First-principles data

crystal & case & method & remark & (+5/+4) charge transition level above the VBM of amorphous In₂O₃ [eV] \\
\hline
N on O's site with added F near the interface of amorphous HfO2 on amorphous In2O3 & 5.5 Å into the amorphous In2O3 from interface 1 & DFT-r2SCAN & one site in one model; a metastable level in HSE06; the glass itself may hold the carrier; includes a wider rearrangement of the stack; an unsure charge correction; its depth differs with its charge; the same calculation in HSE06 missed its lab check & 0.07 \\